Computed values

Na₃Sr₃Sb₂As (P6̄2m) was studied in r²SCAN+rVV10, where its calculated smallest valence-to-conduction band separation at the same k-point equals 1.56 eV and its calculated E_gap with SO coupling equals 1.47 eV.